| formula | space group | system | theory | remark | ¹⁷⁷Hf Fermi contact hyperfine interaction [MHz] | ¹⁷⁷Hf anisotropic hyperfine parameter b (A∥ = a + 2b) [MHz] |
|---|---|---|---|---|---|---|
| HfO2 | Pca21 | Ti on Hf's site next to a vacancy of O, charge -2, spin 1, on the O site with 4 Hf at a mean 2.18 Å, about C1 symmetry, nucleus: Hf with 7 O at 2.05 to 2.23 Å, 3.5 Å from the atom with the most spin | r2SCAN on HSE06 geometries | hardly checked against measurements for such a metal; the electron may be partly the host's own; the isotropic part lacks core polarization | 5.40 | -0.17 |